formula	case	functional	remark	QTAIM charge of the attacked La center [e]	Bader charge of the leaving oxygen [e]	QTAIM charge of the molecule's Br atom [e]	Bader charge on the transferred H atom [e]
La2Si2O7 (amorphous)	reaction La-O + HBr → La-Br + H-O of one molecule with one La-O bond, reaction product at a typical 2.46 Å bond, attacked La 6-fold coordinated by O, leaving O bound to 1 Si and 2 La at 120° and 132° to the bond	r²SCAN+rVV10	a learned potential made the glass; other bonds change too; the molecule falls apart with no barrier	2.20	-1.49	-0.67	0.65